DFT results

Q: What does r2SCAN give for Ti4Zn2O (C2/m)?
A: The formation energy is -0.97 eV/atom.